Computed values

Crystal; Case; Method; Remark; Result
a-Si3N4 with 4.3 NH2/nm² and 4.3 NH/nm²; "(ethylcyclopentadienyl)(pyrrolyl)ruthenium adsorbed on a full inhibitor layer of acetylacetone (enol) (bound by Hacac + NH2* → C5H7O2* + NH3; 3.4 per nm²), less one molecule per cell,, supercell area 1.16 nm², p_gas = 10 Pa"; transition-state theory on optB88-vdW//r2SCAN+rVV10; "not checked against measurements; one patch of a glass that a learned potential made; the slab has a lower form; with estimated vibrations"; log10(equilibrium coverage) of the molecularly adsorbed species at 250 °C, as a fraction of sites and with reactions neglected -4.5
clean C54-TiSi2(001); "reaction Si-[C3H9Si]* + Hf(NMe2)4 → Si-Hf(NMe2)3* + [C3H9Si]NMe2* (Hf(NMe2)4 = tetrakis(dimethylamido)hafnium) at a full inhibitor layer of (dimethylamino)trimethylsilane (bound by SiMe3(NMe2) → SiC3H9* + C2H6N*; 1.3 per nm²), supercell area 1.57 nm², p_gas = 10 Pa"; transition-state theory on optB88-vdW//r2SCAN+rVV10; "not checked against measurements; other bonds change too; the slab has a lower form; with estimated vibrations"; log10 of the surface reaction rate constant relative to the adsorbed state, k in s⁻¹, T = 250 °C -10.4